Calculated properties

compound; system; method; remark; atomic charge of the reacting F atom at the transition state from Bader analysis [e]; atomic charge of the reacting Hf atom at the transition state from Bader analysis [e]; atomic charge of the reacting Sn atom at the transition state from Bader analysis [e]
a-HfOF2; ligand transfer F* + Sn(acac)2 → acac* + SnF(acac), which hands acac to a top Hf atom (originally bonded to 6 F), 1.39 nm² cell; r2SCAN+rVV10; one site of one small amorphous model; -0.69; 2.90; 1.49